At the DFT-r2SCAN level, Al2NAs (R-3m) shows a V/N of 15.4 Å3/atom. According to r²SCAN-L, InSc2CSn (P4/mmm) has a D(E) averaged from about 0.2 eV below to about 0.2 eV above EF of 0.384 states/eV per atom. According to DFT-PBEsol, Zn3BN3 (P4/mmm) has a frequency of the lowest Γ-point optical mode (negative values denote imaginary frequencies) of 82.45 cm^-1. At the DFT-PBEsol level, Rh6AgCu (C2/m) shows a computed VBM–CBM gap of 0.00 eV. According to HISS, MnCo2Al4 (R-3m) has a computed VBM–CBM gap of 0.00 eV. According to MACE-MPA-0+D3(BJ) (machine-learned potential), ScCuP2Se6 (P-31c) has a formation energy per atom of -0.52 eV per atom. At the r²SCAN+SOC level, ScYSb (I4/mmm) shows a D(E) averaged from about 0.2 eV below to about 0.2 eV above EF of 1.193 states/eV per atom. At the DFT-HSE06 level, Bi2SnHg (P4/mmm) (remark: doubtful: it includes the strain energy of another functional's geometry) shows an energy relative to the Fm-3m ordering of -18.42 meV atom⁻¹. According to DFT-PBEsol, MoFeCoGe (F-43m) has a compression modulus of 242 GPa. At the DFT-HSE06 level, Be2HgMgCd4Te8 (Imm2) shows a computed lowest direct bandgap of 1.690 eV and an orientationally averaged effective hole mass (harmonic average) of 0.272 mₑ. At the r²SCAN50 level, TlMoOCl4 (C2) (+3% [001] uniaxial strain) shows a computed VBM–CBM gap of 4.52 eV. According to DFT-r2SCAN, TaHf2Cu6As6 (P-31m) has a V/N of 16.7 Å3/atom. According to SevenNet-0 (machine-learned potential), Cu2Al9 (P21/c) has a VRH shear modulus G of 16.63 GPa, a VRH-averaged elastic modulus E of 46.65 GPa, a ν_VRH of 0.403, a polycrystalline longitudinal sound velocity of 5.399 km/s, a vt (polycrystal) of 2.180 km/s and a Debye temperature derived from elastic moduli of 292.0 K. According to DFT-HSE06, MnB (Cmcm) (+3% biaxial strain in the (001) plane) has a computed VBM–CBM gap of 0.00 eV. Experiment gives unstrained MnB (Pnma) a band gap of 0 eV (a metal, no gap). According to MN12-L, Tl3Pd2Y (P6/mmm) has a D(E) averaged from about 0.2 eV below to about 0.2 eV above EF of 0.489 states/eV per atom. According to HSE06+D3, SeO2 (P212121) (+2.4% shear strain between [100] and [001]) has a me* of 1.28 mₑ. At the HSEsol level, Sb3Te4 (P63/m) shows a V/N of 32.1 Å3/atom. At the SevenNet-l3i5 (machine-learned potential) level, MnCd3Te4 (R3m) (remark: without LO-TO splitting) shows a highest phonon wavenumber at q = 0 (without LO–TO splitting) of 173 cm^-1. According to PBEsol+DMFT, Ga2Au2Ni3 (R-3m) has a largest lasting magnetic moment of any d shell in the paramagnetic regime of 0.087 μ_B, a highest instantaneous on-site magnetic moment of the d electrons of 0.990 μ_B and an effective mass enhancement of 1.289. According to rev-vdW-DF2, β-TeO2 (Pbca) ((001) in-plane biaxial strain of -4.5%) (remark: doubtful) has an orientationally averaged effective hole mass (harmonic average) of 0.811 mₑ. At the optPBE-vdW level, Fe4Co2SiGe (P-4m2) (+6.75% shear strain between [001] and [100]) shows a net spin moment of 1.24 μ_B/atom. At the TASK level, Be2GeSiSb4 (I-4) shows a me* of 0.27 mₑ. According to PET-OMat-S (machine-learned potential), Al4CuNi2 (C2/m) has a V/N of 13.7 Å3/atom. According to DFT-r2SCAN, SnGa2La5 (I4/mcm) has a D(E) averaged from about 0.4 eV below to about 0.4 eV above EF of 0.973 states/eV per atom. At the DFT-PBEsol level, ZrIn3Y3Te8 (R-3m) shows a compression modulus of 28 GPa. According to SevenNet-l3i5 (machine-learned potential), PTe (Cmcm) (remark: doubtful: it includes the strain energy of another functional's geometry) has a formation energy per atom of 0.38 eV per atom. According to DFT-r2SCAN, Mn2FeCo (Amm2) (-0.5% biaxial strain in the (001) plane) has a longest Co–neighbour distance in the first coordination sphere of 2.515 Å and a relative change in the (001) interplanar spacing of 0.379 %. At the DFT (LDA) level, Co2Fe5 (C2/m) shows a D(E) averaged from about 0.2 eV below to about 0.2 eV above EF of 0.800 states/eV per atom, a spin polarization near the Fermi level of -12.26 % and a largest single-site spin moment (m_max) of 2.515 μ_B. At the PET-OMAD-S (machine-learned potential) level, Nb2W3 (R-3m) shows a V/N of 16.3 Å3/atom. According to WC, CaBa2B2O6 (R-3m) has an orientationally averaged effective hole mass (harmonic average) of 1.465 mₑ, an elastic tensor component C11 of 168.9 GPa, an elastic tensor component C12 of 135.3 GPa, an elastic tensor component C13 of 57.75 GPa and an elastic tensor component C33 of 84.40 GPa. At the r²SCAN+rVV10 level, Sr4ZnCdSn4O2S12 (P-4) (on the lattice of Sr4ZnCdGe4O2S12) shows a computed VBM–CBM gap of 2.52 eV. At the OFR2 level, SnCo7 (Fm-3m) shows a V/N of 11.5 Å3/atom.